Computed values

According to r2SCAN+rVV10, potassium silver yttrium bromide (KAgYBr5) (C2/c, No. 15) has a cell volume per atom of 33 A^3/atom.
According to DFT-r2SCAN, intermetallic MnCo3 (P4/mmm, No. 123) has a Fermi-level DOS projected onto Mn 3d orbitals (per eV per Mn atom) of 0.29 and a Fermi-level DOS projected onto Co 3d orbitals (per eV per Co atom) of 0.71.
According to r2SCAN+rVV10, LuCmTe3 (Cmcm, No. 63) has an E_above_hull of 14 meV per atom, an E_coh per atom of 4.79 eV/atom, a mass per unit volume of 8.53 g/cm^3, a net magnetisation of 0.00 μB per formula unit and an E_form (SOC) of -1.517 eV/atom.
According to DFT-r2SCAN, intermetallic TcRu (P-6m2, No. 187) has an ε1 at 633 nm of 11 and an imaginary part of the relative permittivity at 633 nm of 49.